Simulation summary

## clean Si(111)-2×2 with adatoms, band of the symmetric Si-H stretch of SiH2 bonded to C and Si (one mode per cell) at the reacting site after the step SiH3CH3(g) → SiH2CH3* + H* (at an adatom and the nearest rest atom (bare Si and bare Si)), simulation cell of 1.5 nm²
r2SCAN+rVV10 results
remark: the product may have lower forms
ω_harm: 2173 cm⁻¹
anharmonic frequency (Morse estimate): 2094 cm⁻¹
ν̃_harm with H replaced by ²H: 1555 cm⁻¹

## CaF₂ in Fm3̄m, #225, complex formed by an O dopant on a F site and H at an interstitial site (O_F–Hᵢ), charge 0, C3v symmetry, local vibrational mode: the 2nd highest of 2, a bend or wag of H across its bond to O, 2-fold degenerate
r2SCAN meta-GGA results
harmonic vibrational wavenumber: 803 cm⁻¹
harmonic vibrational frequency ω calculated with the smaller number of displacements used for comparing DFT functionals: 805 cm⁻¹
harmonic vibrational frequency of the deuterated defect (H → D): 583 cm⁻¹

## gaseous [(CuCl)2]⁺, doublet, cation of: copper monochloride dimer
ωB97X-D3(BJ) results
harmonic vibrational wavenumber (mode 1 of 6, in increasing order): 71 cm⁻¹
harmonic vibrational wavenumber (mode 2 of 6, in increasing order): 153 cm⁻¹
harmonic vibrational wavenumber (mode 3 of 6, in increasing order): 208 cm⁻¹
harmonic vibrational wavenumber (mode 4 of 6, in increasing order): 265 cm⁻¹
harmonic vibrational wavenumber (mode 5 of 6, in increasing order): 356 cm⁻¹
harmonic vibrational wavenumber (mode 6 of 6, in increasing order): 361 cm⁻¹

## β-Si3N4(0001) with 6.0 NH2 and 6.0 NH per nm², band of the antisymmetric N-H stretch of hydrogen-bonded NH2 bonded to Si (the higher in wavenumber of 2 such; one mode per cell) at the reacting site after the step N-MoF5* + NH3 → N-MoF4(NH2)* + HF (earlier: MoF6 binds at N-H and loses F as HF; one surface proton had also moved), 1.5 nm² cell
DFT (PBEsol) results
remark: such values missed their lab check in r2SCAN+rVV10; the product may have lower forms
ω_harm: 3547 cm⁻¹

## SiO₂ (amorphous, surface OH: 4.1 nm⁻²), band of the O-H stretch of OH bonded to Si (2 modes per cell) at the reacting site before the step O-H* + HfCl4 → O-HfCl3* + HCl, simulation cell of 1.5 nm²
rev-vdW-DF2 results
remark: such values missed their lab check in r2SCAN+rVV10; one small patch, and a learned potential made the glass
mean harmonic wavenumber weighted by IR intensity: 3717 cm⁻¹

## hydroxylated α-Al₂O₃(0001) with a bridging OH density of 15.3 nm⁻², band of the O-H stretch of hydrogen-bonded OH bonded to two Al (one mode per cell) at the reacting site before the step O-H* + O-HfCl3* → (O)2HfCl2* + HCl (earlier: HfCl4 binds at O-H and loses Cl as HCl), simulation cell of 1.4 nm²
DFT (PBEsol) results
remark: such values missed their lab check in r2SCAN+rVV10
ω_harm: 3418 cm⁻¹

## diamond-cubic Ge in Fd-3m, O on Ge's site, at the measured lattice, charge 0, C2v symmetry, local vibrational mode: the highest of 2, an asymmetric Ge-O-Ge stretch
RPBE results
ω_harm (64-site cell, 1 k-point): 509 cm⁻¹

## hydroxylated monoclinic HfO2(001), with 7.6 bridging OH per nm², band of the O-H stretch of OH bonded to two Hf (one mode per cell) at the reacting site before the step O-H* + SiMe3(NMe2) → O-SiMe3* + HNMe2, 1.1 nm² cell
rev-vdW-DF2 results
remark: such values missed their lab check in r2SCAN+rVV10
ω_harm: 3699 cm⁻¹

## OH-covered monoclinic ZrO₂(1̄11) (2.3 terminal OH nm⁻², 2.3 bridging OH nm⁻², 2.3 H₂O nm⁻²), band of the bend of OH bonded to two Zr (the higher in wavenumber of 2 such; 3 modes per cell), simulation cell of 1.3 nm²
rev-vdW-DF2 results
remark: such values missed their lab check in r2SCAN+rVV10
mean harmonic wavenumber weighted by IR intensity: 906 cm⁻¹

## HfO₄Zr in Pc, #7, complex formed by a Ga dopant on a Hf site and H at an interstitial site (Ga_Hf–Hᵢ), polar orthorhombic phase, Hf and Zr in alternate (001) planes, charge 0, C1 symmetry, local vibrational mode: the 2nd highest of 2, a bend or wag of H across its bond to O
RPBE at r2SCAN's lattice results
harmonic vibrational wavenumber: 1096 cm⁻¹

## 4H-CSi, complex formed by a Ti dopant on a Si site and O at an interstitial site (Ti_Si–Oᵢ), 4H polytype, charge 0, Cs symmetry, local vibrational mode: the highest of 2, an asymmetric C-O-Si stretch
r2SCAN meta-GGA results
remark: the structure may be metastable in r2SCAN
harmonic vibrational wavenumber: 1231 cm⁻¹
¹⁸O-labelled mode wavenumber in the harmonic approximation (label replacing the ¹⁶O of the defect): 1194 cm⁻¹
wavenumber ν̃ in the harmonic approximation (C-13 rather than C-12 at a site 1.40 Å away from the defect's O): 1214 cm⁻¹

## cubic O₃Y₂ in Ia3̄, #206, complex formed by an Al dopant on an Y site and a vacant Y site (Al_Y–Va_Y), charge -3, C1 symmetry, local vibrational mode: the 2nd highest of 2 found about its light atoms, mostly of atoms other than the defect's Al
PBEsol at r2SCAN's lattice results
remark: its lab check passed, but had no case like this
harmonic vibrational wavenumber: 670 cm⁻¹

## NH₂/H-terminated AlN(101̄0) (one NH₂ on each surface Al, one H on each surface N), band of the bend of NH bonded to three Al (the higher in wavenumber of 2 such; one mode per cell) at the reacting site before the step N-H* + Hf(NEtMe)4 → N-Hf(NEtMe)3* + HNEtMe, simulation cell of 0.9 nm²
r2SCAN+rVV10 results
ω_harm: 995 cm⁻¹
ν̃_harm with H replaced by ²H: 761 cm⁻¹

## zinc-blende GeSi in F4̄3m, #216, C at an interstitial site (Cᵢ), an ordered alloy, charge -1, Cs symmetry, local vibrational mode: the 2nd highest of 3, mainly a stretch of Ge-C
RPBE at r2SCAN's lattice results
ω_harm (64-site cell, 1 k-point): 697 cm⁻¹

## gaseous S2F2, name: disulfur difluoride
ωB97X-D3(BJ) results
harmonic vibrational wavenumber (mode 1 of 6, in increasing order): 188 cm⁻¹
harmonic vibrational wavenumber (mode 2 of 6, in increasing order): 301 cm⁻¹
harmonic vibrational wavenumber (mode 3 of 6, in increasing order): 335 cm⁻¹
harmonic vibrational wavenumber (mode 4 of 6, in increasing order): 635 cm⁻¹
harmonic vibrational wavenumber (mode 5 of 6, in increasing order): 730 cm⁻¹
harmonic vibrational wavenumber (mode 6 of 6, in increasing order): 768 cm⁻¹

## zinc-blende SeZn in F4̄3m, #216, complex formed by a N dopant on a Se site and H at an interstitial site (N_Se–Hᵢ), charge 0, C3v symmetry, local vibrational mode: the highest of 4, mainly a stretch of N-H
PBEsol at r2SCAN's lattice results
ω_harm (64-site cell, 1 k-point): 3267 cm⁻¹

## bare Ru(0001), band of the B-Cl stretch of Cl bonded to B and Ru (mixed with the Ru-B stretch of B bonded to two Cl and three Ru; one mode per cell) at the reacting site after the step BCl3 → BCl2* + Cl*, 1.0 nm² cell
DFT (PBEsol) results
remark: such values missed their lab check in r2SCAN+rVV10; the product may have lower forms
ω_harm: 600 cm⁻¹

## gaseous SnF2⁺, doublet, cation of: tin difluoride
ωB97X-D3(BJ) results
harmonic vibrational wavenumber (mode 1 of 3, in increasing order): 141 cm⁻¹
harmonic vibrational wavenumber (mode 2 of 3, in increasing order): 652 cm⁻¹
harmonic vibrational wavenumber (mode 3 of 3, in increasing order): 678 cm⁻¹

## bare Co(0001), band of the C-C stretch of CH3 bonded to C (mixed with the rock of CH3 bonded to C; skeletal bend at S bonded to C and three Co; one mode per cell) at the reacting site after the step EtSH → SEt* + H* (EtSH dissociates at a bond to H), 0.8 nm² cell
rev-vdW-DF2 results
remark: such values missed their lab check in r2SCAN+rVV10; the product may have lower forms
ω_harm: 1028 cm⁻¹

## gaseous MoSF2, name: difluorosulfidomolybdenum
ωB97X-D3(BJ) results
harmonic vibrational wavenumber (mode 1 of 6, in increasing order): 120 cm⁻¹
harmonic vibrational wavenumber (mode 2 of 6, in increasing order): 148 cm⁻¹
harmonic vibrational wavenumber (mode 3 of 6, in increasing order): 172 cm⁻¹
harmonic vibrational wavenumber (mode 4 of 6, in increasing order): 599 cm⁻¹
harmonic vibrational wavenumber (mode 5 of 6, in increasing order): 672 cm⁻¹
harmonic vibrational wavenumber (mode 6 of 6, in increasing order): 677 cm⁻¹

## bixbyite In2O3 in Ia-3, Al on In's site next to interstitial H, charge +1, C1 symmetry, local vibrational mode: the 4th highest of 4, in a phonon gap
r2SCAN meta-GGA results
remark: its lab check passed, but had no case like this
harmonic vibrational wavenumber: 282 cm⁻¹

## gaseous NbOCl, name: chlorooxoniobium
ωB97X-D3(BJ) results
harmonic vibrational wavenumber (mode 1 of 3, in increasing order): 153 cm⁻¹
harmonic vibrational wavenumber (mode 2 of 3, in increasing order): 397 cm⁻¹
harmonic vibrational wavenumber (mode 3 of 3, in increasing order): 1054 cm⁻¹

## gaseous HfBr3⁺, singlet, cation of: hafnium tribromide
ωB97X-D3(BJ) results
harmonic vibrational wavenumber (mode 1 of 6, in increasing order): 53 cm⁻¹
harmonic vibrational wavenumber (mode 2 of 6, in increasing order): 71 cm⁻¹
harmonic vibrational wavenumber (mode 3 of 6, in increasing order): 71 cm⁻¹
harmonic vibrational wavenumber (mode 4 of 6, in increasing order): 286 cm⁻¹
harmonic vibrational wavenumber (mode 5 of 6, in increasing order): 322 cm⁻¹
harmonic vibrational wavenumber (mode 6 of 6, in increasing order): 322 cm⁻¹

## gaseous Ga(SH)⁺, doublet, cation of: (sulfanyl)gallium
ωB97X-D3(BJ) results
harmonic vibrational wavenumber (mode 1 of 3, in increasing order): 326 cm⁻¹
harmonic vibrational wavenumber (mode 2 of 3, in increasing order): 646 cm⁻¹
harmonic vibrational wavenumber (mode 3 of 3, in increasing order): 2688 cm⁻¹